Q: What does PBEsol on HSE06 geometries give for cobalt at the hafnium position (Co_Hf) in hafnium(IV) silicate (space group I41/amd) (charge +1, spin 3, about C1 symmetry, nucleus: O with 1 Si at 1.72 Å and 1 Hf at 2.41 Å, 2.34 Å from the atom with the most spin) (remark: a lower, rearranged state exists; the ground state is unsure)?
A: The ¹⁷O Fermi contact term is -13.0 MHz, the anisotropic part b of the ¹⁷O hyperfine interaction (A∥ = a_iso + 2b) is -9.54 MHz, the ¹⁷O quadrupolar coupling constant C_Q is -4.20 MHz and the spin-up minus spin-down electron count in the atom's Voronoi cell is 0.548 electrons.

Q: What does r²SCAN ΔSCF on r²SCAN+rVV10 geometries give for a C atom (bonded to 3 H and N; one of 6 alike) of intact adsorbed ZrCp(NMe2)3 on bare GaAs(110) (coverage 0.74 per nm²) (remark: not checked against measurements)?
A: The ΔE_B(C 1s) vs. gas-phase CpZr[N(CH3)2]3 (C bonded to 3 H and N) is -0.19 eV, the initial-state part of the C 1s shift (relative to C bonded to 3 H and N in gaseous ZrCp(NMe2)3) is 1.04 eV and the final-state (screening) part of the C 1s shift relative to C bonded to 3 H and N in gaseous ZrCp(NMe2)3 is -1.23 eV.

Task: estimate the DFT (PBEsol) result for the band of the O-H stretch of OH bonded to Hf and Si (one mode per cell) at the reacting site before the step Hf-O-H* + SiH(NMe2)3 → Hf-O-SiH(NMe2)2* + HNMe2 (earlier: HfCl4 binds at O-H and loses Cl as HCl, then H2O replaces the grafted group's Cl with OH, releasing HCl (three times)) on α-cristobalite SiO2(101) with a single-silanol density of 4.9 nm⁻² (supercell cross-section 1.6 nm²).
Answer: average length of the bonds undergoing the stretching vibration 0.982 angstrom

Task: estimate the r²SCAN on HSE06 geometries result for the magnesium-copper pair (Mg_Hf–Cu_i) in monoclinic hafnium(IV) oxide (charge +2, spin 1/2, about C1 symmetry, nucleus: O with 1 Cu at 1.81 Å, 2 Hf at 2.17 to 2.27 Å and 1 Mg at 2.23 Å, 2.71 Å from the atom with the most spin).
Answer: ¹⁷O quadrupolar coupling constant C_Q -7.09 MHz and spin-up minus spin-down electron count in the atom's Voronoi cell 0.064 electrons